DFT results

[DFT-r2SCAN] orthorhombic NiAg3Al6 in Pnnm: small-sphere absorption in water over the 400–700 nm range = 10 μm²/μm³, small-sphere absorption in water over the 700–1350 nm range = 3.8 μm²/μm³
[DFT-r2SCAN] monoclinic Ag3PbBr2F6 in C2/m: avg. Bader charge (Ag) = 0.79 e, avg. Bader charge (Pb) = 2.44 e, avg. Bader charge (Br) = -0.32 e, avg. Bader charge (F) = -0.70 e
[DFT-r2SCAN] cubic K2ThTeO6 in Fm-3m: electric field gradient V_zz at K = 0.00 ×10²¹ V/m², electric field gradient V_zz at Th = 0.00 ×10²¹ V/m², electric field gradient V_zz at Te = 0.00 ×10²¹ V/m², electric field gradient V_zz at O = 10.6 ×10²¹ V/m², η of the EFG at O = 0.00, magnitude of the O quadrupole coupling constant = 6.54 MHz
[DFT-r2SCAN] monoclinic SrPd4Ge in C2/m: mean atomic volume = 19.0 A^3/atom